Formula, Space group, Functional, Mean atomic volume [Å3/atom]
ordered In₀.₅Ga₀.₅Se, #160, PET-OMat-S+D3(BJ) (machine-learned potential), 26.9
ordered Mg₀.₂₅Zn₀.₇₅S, #215, MACE-MPA-0 (machine-learned potential), 20.9
TiNbC2, P4/mmm, DFT (PBEsol), 10.5
AgCuAs2S2, Pmn21, PET-OMat-S (machine-learned potential), 21.8